Crystal	Symmetry	Case	Theory	Remark	Result
Pt4SnS10	#12	at 6 gigapascals	r2SCAN+D3(BJ)	-	maximum first-shell S–neighbour separation r_max 2.526 Å; (V − V0)/V0 -12.70 %
C6H12S2	#2	at 0.5 gigapascals	HSE06+D3	-	maximum first-shell S–neighbour separation r_max 1.791 Å; (V − V0)/V0 -5.280 %
C14H12O8S4	P-1	-1% uniaxial strain along [001]	r2SCAN+D3(BJ)	-	maximum first-shell S–neighbour separation r_max 1.758 Å
Cs2SeS2	Cmc21	-3% uniaxial strain along [001]	DFT-HSE06	-	maximum first-shell S–neighbour separation r_max 2.214 Å
SrAg2GeS2Se2	P1	-3% biaxial strain in the (010) plane	DFT-r2SCAN	doubtful: the result may have an error that comes from the set-up or the analysis	maximum first-shell S–neighbour separation r_max 2.883 Å
C12H4I4Se2S4	P-1	at 6 GPa	r2SCAN+rVV10	-	maximum first-shell S–neighbour separation r_max 1.711 Å; (V − V0)/V0 -17.16 %
orpiment (As2S3)	#14	ε_biax = -1% in the (010) plane	r2SCAN+D3(BJ)	-	maximum first-shell S–neighbour separation r_max 2.291 Å; strain along the (010) plane normal 0.476 %
Tl4Cs4Te4SeS	#2	ε_biax = -1.5% in the (001) plane	DFT-r2SCAN	-	maximum first-shell S–neighbour separation r_max 2.635 Å; strain along the (001) plane normal 1.504 %
C4N5S3	P-1	at 1.5 GPa	r2SCAN+D3(BJ)	-	maximum first-shell S–neighbour separation r_max 1.722 Å; (V − V0)/V0 -6.985 %
Ge4SSe2Te	#10	at 6 gigapascals	DFT-r2SCAN	-	maximum first-shell S–neighbour separation r_max 2.713 Å; (V − V0)/V0 -8.152 %
C8H9NOS	#2	at 3 gigapascals	HSE06+D3	-	maximum first-shell S–neighbour separation r_max 1.661 Å; (V − V0)/V0 -15.31 %
Ga2In2STe5	#8	ε_biax = +1.5% in the (100) plane	DFT-HSE06	-	maximum first-shell S–neighbour separation r_max 2.587 Å; strain along the (100) plane normal -0.490 %
C10H20N6NiO8S2	#2	at 2 gigapascals	rVV10	-	maximum first-shell S–neighbour separation r_max 1.731 Å; (V − V0)/V0 -6.962 %
ZnCu2GeSTe3	#38	at 3 gigapascals	DFT-r2SCAN	-	maximum first-shell S–neighbour separation r_max 2.397 Å; (V − V0)/V0 -4.583 %
Ag2HgSnSTe3	Cm	+1.6% biaxial strain in the (010) plane	DFT-r2SCAN	doubtful	maximum first-shell S–neighbour separation r_max 2.885 Å
C7H16F3NO3S	#2	at 1 gigapascals	HSE06+D3	-	maximum first-shell S–neighbour separation r_max 1.438 Å; (V − V0)/V0 -7.157 %
CdCu2SiS4	#31	ε_biax = +0.75% in the (010) plane	DFT-HSE06	-	maximum first-shell S–neighbour separation r_max 2.577 Å; strain along the (010) plane normal -0.669 %
C8H6N2O2S4	#2	-	HSE06+D3	-	maximum first-shell S–neighbour separation r_max 1.743 Å
Sn3TiS4Te4	#5	ε_biax = -1.5% in the (100) plane	DFT-r2SCAN	-	maximum first-shell S–neighbour separation r_max 2.661 Å; strain along the (100) plane normal 1.777 %
Hf3SSe3Te2	Cm	-1.6% biaxial strain in the (100) plane	r2SCAN+D3(BJ)	-	maximum first-shell S–neighbour separation r_max 2.526 Å; strain along the (100) plane normal 1.486 %
C3H20N4S10	#42	at 0.5 gigapascals	r2SCAN+D3(BJ)	-	maximum first-shell S–neighbour separation r_max 1.724 Å; (V − V0)/V0 -3.724 %
Ba2HfSTe2Se	Immm	-0.8% biaxial strain in the (010) plane	DFT-HSE06	-	maximum first-shell S–neighbour separation r_max 2.463 Å; strain along the (010) plane normal 0.392 %
Ag4SiGeS6	P1	-2% uniaxial strain along [100]	DFT-r2SCAN	-	maximum first-shell S–neighbour separation r_max 2.638 Å; average Poisson strain 0.679 %
C28H30O2S2	P-1	-	r2SCAN+D3(BJ)	-	maximum first-shell S–neighbour separation r_max 1.747 Å
C17H13F3O5S	P-1	at 2 GPa	rVV10	-	maximum first-shell S–neighbour separation r_max 1.603 Å; (V − V0)/V0 -10.13 %
BiS2	#12	at 2 gigapascals	DFT-HSE06	-	maximum first-shell S–neighbour separation r_max 2.800 Å; (V − V0)/V0 -7.555 %
CuAg3Zn2Si2S8	P1	-	DFT-r2SCAN	-	maximum first-shell S–neighbour separation r_max 2.570 Å
C16H10HgN4S4	#5	at 3 gigapascals	HSE06+D3	-	maximum first-shell S–neighbour separation r_max 1.716 Å; (V − V0)/V0 -16.64 %
SnPb5S6	#10	at 3 gigapascals	DFT-r2SCAN	-	maximum first-shell S–neighbour separation r_max 2.960 Å; (V − V0)/V0 -4.604 %
wurtzite-stannite CdCu2GeS4	#31	under uniaxial strain of -1.6% in the [001] direction	DFT-HSE06	-	maximum first-shell S–neighbour separation r_max 2.559 Å; average Poisson strain 0.505 %
TiZrSSe3	#6	under uniaxial strain of +0.5% in the [001] direction	r2SCAN+rVV10	-	maximum first-shell S–neighbour separation r_max 2.548 Å; average Poisson strain -0.101 %
C6H4S4	#14	at 6 gigapascals	r2SCAN+D3(BJ)	-	maximum first-shell S–neighbour separation r_max 1.737 Å; (V − V0)/V0 -19.56 %